Simulation summary

Q: What does DFT (r2SCAN) give for intact Zn–O bond near the amorphous HfO2/amorphous InGaZnO4 interface (0.4 Å into the amorphous HfO2 from interface 1, total charge 0, reaction: among the atoms of Zn-O + HF, a step that breaks Ga-O, Ga-O, Zn-O, Zn-O, O-H, Hf-O and Hf-O and forms Zn-O, O-H and Hf-O) (remark: one path at one site in one model; a more direct path may be much lower; more than one step, with one saddle converged; only H's modes are counted, with one too many at the saddle; not checked against measurements)?
A: The zero-point correction to the forward barrier (with hydrogen) is -0.077 eV, the zero-point correction to the forward barrier (with deuterium) is -0.054 eV, the zero-point correction to the reverse barrier (with hydrogen) is -0.075 eV, the zero-point correction to the reverse barrier (with deuterium) is -0.053 eV, the zero-point correction to the reaction energy (with hydrogen) is -0.001 eV and the zero-point correction to the reaction energy (with deuterium) is -0.001 eV.

Q: What does DFT (r2SCAN) give for a regular Si-N bond near the interface of nitrided SiO2 on Si(001) (1.5 Å into the amorphous SiO2 from interface 1, total charge 0, reaction: Si-N + H2 → Si-H + H-N) (remark: one path at one site in one model; may include a change elsewhere in the stack; the reactants have a lower arrangement; only H's modes are counted; not checked against measurements)?
A: The zero-point correction to the forward barrier (with hydrogen) is 0.008 eV, the zero-point correction to the forward barrier (with deuterium) is 0.006 eV, the zero-point correction to the reverse barrier (with hydrogen) is -0.160 eV, the zero-point correction to the reverse barrier (with deuterium) is -0.113 eV, the zero-point correction to the reaction energy (with hydrogen) is 0.168 eV and the zero-point correction to the reaction energy (with deuterium) is 0.119 eV.

Q: What does DFT (r2SCAN) give for V_O near the a-SiO2/a-InGaZnO4 interface (0.3 Å into the amorphous SiO2 from interface 1, total charge +2, reaction: H in the O vacancy + H on a nearby anion → the vacancy + H2) (remark: one path at one site in one model; the H2 is bound to the site; a doubtful saddle; no saddle lies above both ends; only H's modes are counted; not checked against measurements)?
A: The zero-point correction to the forward barrier (with hydrogen) is -0.134 eV, the zero-point correction to the forward barrier (with deuterium) is -0.095 eV, the zero-point correction to the reverse barrier (with hydrogen) is 0.000 eV, the zero-point correction to the reverse barrier (with deuterium) is 0.000 eV, the zero-point correction to the reaction energy (with hydrogen) is -0.134 eV and the zero-point correction to the reaction energy (with deuterium) is -0.095 eV.

Task: estimate the DFT (r2SCAN) result for a Ga dangling bond (backed by three N) near the interface of SiO2 on the polar faces of GaN (0.7 Å into the GaN from interface 1, the Ga face, (0001), of GaN against SiO2, total charge +1, reaction: Ga-H + H on an anion → bare Ga + H2) (remark: one path at one site in one model; the end is hardly a minimum; only H's modes are counted, with one too many at the saddle; not checked against measurements).
Answer: zero-point correction to the forward barrier (with hydrogen) -0.074 eV, zero-point correction to the forward barrier (with deuterium) -0.052 eV, zero-point correction to the reverse barrier (with hydrogen) 0.006 eV, zero-point correction to the reverse barrier (with deuterium) 0.004 eV, zero-point correction to the reaction energy (with hydrogen) -0.080 eV and zero-point correction to the reaction energy (with deuterium) -0.057 eV

Q: What does DFT (r2SCAN) give for an O vacancy near the interface of amorphous HfO2 on amorphous In3GaZn2O8 (1.4 Å into the amorphous HfO2 from interface 2, total charge 0, reaction: the O vacancy + H2 → 2 H on its cations) (remark: one path at one site in one model; the H2 is bound to the site; the start is hardly a minimum; only H's modes are counted, with one too many at the saddle; not checked against measurements)?
A: The zero-point correction to the forward barrier (with hydrogen) is -0.029 eV, the zero-point correction to the forward barrier (with deuterium) is -0.020 eV, the zero-point correction to the reverse barrier (with hydrogen) is 0.010 eV, the zero-point correction to the reverse barrier (with deuterium) is 0.007 eV, the zero-point correction to the reaction energy (with hydrogen) is -0.039 eV and the zero-point correction to the reaction energy (with deuterium) is -0.027 eV.

Task: estimate the DFT (r2SCAN) result for a Ga dangling bond (backed by two As and one O) near the interface of Al2O3 on cation-terminated In0.5Ga0.5As(001) (0.5 Å into the In0.5Ga0.5As from interface 1, the upper cation-terminated (001) face of In0.5Ga0.5As against Al2O3, total charge 0, reaction: Ga• + H2 → Ga-H + H) (remark: one path at one site in one model; the released atom ends up bonded, not free; only H's modes are counted; not checked against measurements).
Answer: zero-point correction to the forward barrier (with hydrogen) -0.067 eV, zero-point correction to the forward barrier (with deuterium) -0.047 eV, zero-point correction to the reverse barrier (with hydrogen) -0.122 eV, zero-point correction to the reverse barrier (with deuterium) -0.087 eV, zero-point correction to the reaction energy (with hydrogen) 0.056 eV and zero-point correction to the reaction energy (with deuterium) 0.039 eV

Task: estimate the DFT (r2SCAN) result for a Ge-centred dangling bond with O₂Ge back-bonds near the interface of GeO2 on Ge(001), model #2 (1.1 Å into the amorphous GeO2 from interface 1, total charge 0, reaction: Ge• + HF → Ge-F + H) (remark: one path at one site in one model; a route with other bond changes is lower; an end point may not be fully relaxed; more than one step, with one saddle converged; the path dips below its start; only H's modes are counted; not checked against measurements).
Answer: zero-point correction to the forward barrier (with hydrogen) -0.246 eV, zero-point correction to the forward barrier (with deuterium) -0.174 eV, zero-point correction to the reverse barrier (with hydrogen) -0.003 eV, zero-point correction to the reverse barrier (with deuterium) -0.002 eV, zero-point correction to the reaction energy (with hydrogen) -0.243 eV and zero-point correction to the reaction energy (with deuterium) -0.172 eV

Q: What does DFT (r2SCAN) give for a Si dangling bond (backed by three O) near the interface of SiO2 on Si0.75Ge0.25(110) strained to Si (4.3 Å into the amorphous SiO2 from interface 2, total charge 0, reaction: Si• + NH3 → Si-NH2 + H) (remark: one path at one site in one model; the bonds that change differ from those named; an end point may not be fully relaxed; the products have a lower arrangement; only H's modes are counted; not checked against measurements)?
A: The zero-point correction to the forward barrier (with hydrogen) is -0.261 eV, the zero-point correction to the forward barrier (with deuterium) is -0.184 eV, the zero-point correction to the reverse barrier (with hydrogen) is 0.026 eV, the zero-point correction to the reverse barrier (with deuterium) is 0.018 eV, the zero-point correction to the reaction energy (with hydrogen) is -0.286 eV and the zero-point correction to the reaction energy (with deuterium) is -0.202 eV.